Simulation summary

MgCdZn$_{4}$O$_{6}$ in No. 1, oxygen-site nitrogen (NO) (site 2 of 6), 1 in 12 by PBEsol (remark: doubtful: the moment doesn't fit the electron count, so bands are partly filled on this k-mesh) -> total spin magnetic moment of the cell 0.877 Bohr magnetons, largest local spin magnetic moment μ$_{spin}$ 0.290 Bohr magnetons
Na2MoO4 in Fd-3m, neutral Mo vacancy, 28-atom cell by PBEsol -> total spin magnetic moment of the cell 6 Bohr magnetons, largest local spin magnetic moment μ$_{spin}$ 1.314 Bohr magnetons
Sr$_{2}$CrO$_{4}$Cl in No. 57, neutral missing oxygen atom (VO) (site 2 of 2), 32-atom cell by PBEsol -> total spin magnetic moment of the cell 6 Bohr magnetons, largest local spin magnetic moment μ$_{spin}$ 1.646 Bohr magnetons
MgHg$_{4}$S$_{5}$ in No. 119, sulfur-site phosphorus (PS) (site 2 of 3), 10% P by HSE06 (remark: doubtful) -> total spin magnetic moment of the cell 0.000 Bohr magnetons, largest local spin magnetic moment μ$_{spin}$ 0.000 Bohr magnetons
ScInAlN3 in Cc, Zn substituting for Al, 1 in 6 by PBE -> total spin magnetic moment of the cell 1 Bohr magnetons, largest local spin magnetic moment μ$_{spin}$ 0.247 Bohr magnetons
HfNCl in R-3m, neutral F interstitial, 24-atom cell by PBE+D3(BJ) -> total spin magnetic moment of the cell 0.969 Bohr magnetons, largest local spin magnetic moment μ$_{spin}$ 0.331 Bohr magnetons
HfSnS2Se2 in P3m1, Fe substituting for Sn, 1 in 4 by LDA (remark: doubtful) -> total spin magnetic moment of the cell 2 Bohr magnetons
Al2AsBi in P3m1, neutral As-on-Al antisite (next to 1 As and 3 Bi), 36-atom cell by PBE (remark: doubtful) -> total spin magnetic moment of the cell 0.249 Bohr magnetons, largest local spin magnetic moment μ$_{spin}$ 0.029 Bohr magnetons
MgCdHgTe$_{3}$ in No. 156, magnesium-site gallium (GaMg), 1 in 4 by HSE06+D3(BJ) (remark: doubtful: the k-mesh, or the interpolation on it, may be too coarse) -> total spin magnetic moment of the cell 0.000 Bohr magnetons, largest local spin magnetic moment μ$_{spin}$ 0.000 Bohr magnetons
MnNiZn$_{2}$Te$_{4}$ in No. 25, tellurium-site phosphorus (PTe) (next to 2 Mn and 2 Zn), under +2% of biaxial strain in the (001) plane ({001} on the underlying tetragonal axes), 12.5% P by PBE (remark: doubtful: the moment doesn't fit the electron count, so bands are partly filled on this k-mesh) -> total spin magnetic moment of the cell 6.516 Bohr magnetons, largest local spin magnetic moment μ$_{spin}$ 3.922 Bohr magnetons
Mg$_{3}$SeTe$_{2}$ in No. 119, magnesium-site manganese (MnMg) (next to 2 Se and 2 Te), 16.7% Mn by PBEsol -> total spin magnetic moment of the cell 5 Bohr magnetons, largest local spin magnetic moment μ$_{spin}$ 4.205 Bohr magnetons
MoPO5 in P4/n, neutral Mo vacancy, 28-atom cell by r2SCAN -> total spin magnetic moment of the cell 2 Bohr magnetons, largest local spin magnetic moment μ$_{spin}$ 1.460 Bohr magnetons